Q: What does r2SCAN+rVV10 give for the reaction NH3(g) → NH2* + H* (dissociative adsorption; NH2 goes to the Si adatom and H to the Si rest atom) at an adatom and the nearest rest atom (bare Si and bare Si) on clean Si(111)-2×2 with adatoms (simulation cell of area 1.54 nm²) (remark: the surface has already gained unpaired spins)?
A: The ΔZPE (adsorbed reactants → transition state) is -0.19 eV and the change in zero-point energy upon adsorption, before any reaction is 0.14 eV.

Task: estimate the optB88-vdW//rev-vdW-DF2 result for the reaction CHCHCH* → C2H2* + CH* on Al/Co-terminated CoAl(110) (remark: not checked against measurements).
Answer: reaction energy E_rxn, non-interacting separate adsorbates -0.74 eV

Task: estimate the scalar-relativistic r2SCAN result for a free pair of neutral helium and zinc atoms (lowest electronic state found, unrestricted calculation).
Answer: twice the total spin projection (2S_z) at 0.6 Å 0.00, twice the total spin projection (2S_z) at 0.7 Å 0.00, twice the total spin projection (2S_z) at 0.8 Å 0.00, twice the total spin projection (2S_z) at 0.9 Å 0.00, twice the total spin projection (2S_z) at 1 Å 0.00 and twice the total spin projection (2S_z) at 1.1 Å 0.00

Q: What does r2SCAN+rVV10 give for antipolar orthorhombic (Pbca) ZrO2 with Lu on 6.25% of the cation sites and Nb on 6.25% of the cation sites (stress-free, one quasi-random Zr28Lu2Nb2O64 cell) (remark: not checked against measurements)?
A: The shortest edge length of the pseudo-cubic unit cell is 5.031 Å, the intermediate pseudocubic lattice constant is 5.085 Å and the longest pseudocubic lattice constant is 5.257 Å.

Task: estimate the PBE0-D3(BJ)//ωB97X-D3(BJ) result for the gas-phase ion-pair formation e⁻ + n-C3F7 → CF3CF2CF⁺ (rearranged) + F⁻ + e⁻ (parent molecule: heptafluoropropyl radical) (remark: not checked against measurements).
Answer: thermodynamic threshold (T = 0 K) 10.39 eV

Q: What does r2SCAN+SOC + Boltzmann transport with a constant mean free path give for ZrCuGeAs [No. 129] (r2SCAN-relaxed structure) (remark: the same calculation in r2SCAN missed its lab check; so anisotropic that a polycrystal's value can lie far from the mean)?
A: The apparent charge-carrier density from the modulus of the mean Hall constant at 295 K is 0.510 ×10²² cm⁻³ and the Hall mobility per nm of mean free path at 295 K is 3.25 cm² V⁻¹ s⁻¹.

Task: estimate the HSE06 on r2SCAN geometries result for an O vacancy (charge +1; the missing O was bonded to 2 In and 2 Zn; nearest metals In at 2.0 Å, Zn at 2.0 Å, In at 2.5 Å, Zn at 2.6 Å and Zn at 3.5 Å) in non-crystalline In–Ga–Zn oxide with [In]:[Ga]:[Zn] = 1:1:2 (remark: not checked against measurements; a learned potential made the glass; this form is never the stable one in HSE06).
Answer: second-moment width √M_2 of the full In, Ga and H ESR hyperfine envelope 501.3 mT, standard deviation of the complete electron paramagnetic resonance line shape from hyperfine coupling to all indium, gallium and hydrogen nuclei but the single largest contributor 6.3 mT and spin-density participation ratio normalised to a cell of about 160 atoms 0.028

Q: What does HSE06 give for the point defect Ta_Ge in zincblende GeSi (ordered structure, charge state -1, 2 unpaired electrons) (remark: from a small supercell, whose images affect the defect strongly)?
A: The separation between the tantalum atom and each of its 4 nearest silicon atoms is 2.48 Å and the Ta–Si bond-stretching stiffness for each of the 4 Si atoms closest to Ta is 10.3 eV/Å².

Q: What does LDA give for polar orthorhombic (Pca21) ZrO2 with La on 6.25% of the cation sites and Nb on 6.25% of the cation sites (stress-free, one quasi-random Zr28La2Nb2O64 cell) (remark: not checked against measurements)?
A: The theoretical band gap (counting any defect levels) is 3.12 eV.

Task: estimate the r²SCAN result for the 10 non-hydroxyl O atoms (those within 4 Å of the defect) at interstitial H (charge -1; as a hydroxyl; nearest metals In at 2.4 Å, In at 2.5 Å, In at 2.8 Å, In at 2.9 Å and In at 2.9 Å) in non-crystalline In–Ga–Zn oxide with [In]:[Ga]:[Zn] = 4:1:1 (remark: not checked against measurements; a learned potential made the glass; it may ionize in a larger cell; metals trap two of the electrons, and in HSE06 such forms are almost never as stable as charge +1; includes a lasting rearrangement of the glass; without the cell's charged background, about 0.2 eV higher per unit of positive charge).
Answer: average initial-state O 1s BE shift vs. the same atoms in the defect-free cell 0.01 eV

Q: What does PBE0-D3(BJ)//ωB97X-D3(BJ) give for the gas-phase dissociative ionization e⁻ + WOCl4(NHMe2) → WOCl4 + HNMe2⁺ + 2 e⁻ (remark: not checked against measurements)?
A: The thermodynamic threshold (T = 0 K) is 9.06 eV.

Task: estimate the r2SCAN-D4/SMD//B3LYP-D4 with no outer waters and a literature proton hydration energy result for the ionization of [TiO(HPO4)(H2O)4] in water to its conjugate base [Ti(HPO4)(OH)3(H2O)2]⁻ and H⁺ (ligand, in any protonation state: phosphate) (remark: the same calculation in ωB97M-V/SMD missed its lab check; the method's mean absolute error on like measurements is 4.0 log units).
Answer: acid ionization constant (pK_a) at 25 °C -1.5

Task: estimate the PBEsol on r2SCAN geometries result for the intrinsic SF on (111) in aluminum [No. 225] (3% tensile strain normal to the plane, including the work done against the constant normal stress) (remark: not checked against measurements).
Answer: fault energy per unit area 104 mJ/m²

Task: estimate the transition-state theory on HSE06-D3(BJ)//r2SCAN+rVV10 result for the reaction N-H* + Mo(NtBu)2(NMe2)2 → N-Mo(NtBu)2(NMe2)* + HNMe2 (Mo(NtBu)2(NMe2)2 = bis(tert-butylimido)bis(dimethylamido)molybdenum) at a full inhibitor layer of acetic acid (bound by AcOH + NH2* → C2H3O2* + NH3; 4.3 per nm²) on amorphous Si3N4 with 4.3 NH2 and 4.3 NH per 100 Å² of surface (10 Pa gas pressure, 1.16 nm² cell) (remark: not checked against measurements; an unconfirmed saddle; its edge-sharing tetrahedra may be unusually reactive; one patch of a glass that a learned potential made; the slab has a lower form; with estimated vibrations).
Answer: log10 of the rate constant of the reverse reaction in s⁻¹ at 250 °C 12.0 and log10 of the reactive sticking coefficient at 250 °C -23.3

Q: What does transition-state theory on optB88-vdW//r2SCAN+rVV10 give for the reaction [C6H6N]* + MoCl5 → Cl* + [C6H6N]MoCl4 at a full inhibitor layer of aniline (bound by aniline + OH* → C6H6N* + H2O; 2.7 per nm²), less one molecule per cell, on amorphous TiO2 surface bearing 4.1 OH groups per nm² (10 Pa gas pressure, 1.46 nm² cell) (remark: not checked against measurements; from a constrained structure, not a true saddle; in the adsorbed product the ligand only bridges to the surface; one patch of a glass that a learned potential made; the products lie above the transition state; the separated products may be too high; with estimated vibrations)?
A: The log10 of the net rate per site in s⁻¹ at 250 °C, ignoring competing reactions is 4.1, the log10 of the net rate per site in s⁻¹ at 400 °C, ignoring competing reactions is 4.1 and the log10 of the net rate per site in s⁻¹ at 550 °C, ignoring competing reactions is 4.0.

Q: What does HSE06 on r2SCAN geometries give for a Zn atom (bonded to 4 O; to 5 O without the defect; 2.30 Å from the defect) at interstitial H (charge -1; as a hydroxyl; nearest metals Zn at 2.3 Å, Zn at 2.4 Å, Zn at 2.5 Å, In at 2.5 Å and Zn at 2.7 Å) in non-crystalline In–Ga–Zn oxide with [In]:[Ga]:[Zn] = 2:1:3 (remark: such values missed their lab check; a learned potential made the glass; it may ionize in a larger cell; metals trap two of the electrons, and in HSE06 such forms are almost never as stable as charge +1; includes a lasting rearrangement of the glass)?
A: The electric quadrupole interaction constant C_Q(⁶⁷Zn) is 14.0 MHz.